Calculated properties

Compound; Symmetry; Theory; Remark; Net moment [μB per atom]
Cr2NbO6; P4_2/mnm; r²SCAN+U; -; 0.56
Sc2Rh5SiB2; P4/mbm; r2SCAN meta-GGA; -; 0.00
FePaO4; I4_1md; r²SCAN+U; -; 0.00
LaHgCd; P63/mmc; r²SCAN+rVV10; the magnetic order is undecided; 0.08
Li2TaN2; P-3m1; r2SCAN meta-GGA; -; 0.00
Pd3Tl2BiS; R3m; r2SCAN meta-GGA; -; 0.00
MnFe3; P4/mmm; r2SCAN meta-GGA; -; 0.00
K2LiInF6; Fm-3m; r2SCAN meta-GGA; -; 0.00
ordered MnBr1.5Cl1.5; R3; r²SCAN+rVV10; -; 1.00
LiInH4; I4_1/a; r2SCAN meta-GGA; -; 0.00
NaB2F7; P21212; DFT (PBE); -; 0.00
NaBiO2; C2/c; r²SCAN+rVV10; -; 0.00
Li2AuAl; F-43m; r2SCAN meta-GGA; -; 0.00
Th3Pt3Bi4; I4mm; r2SCAN meta-GGA; -; 0.00
Sr2VWO6; I4/m; HSE06 hybrid DFT; -; 0.00
CsAgH2; R-3c; r2SCAN meta-GGA; -; 0.00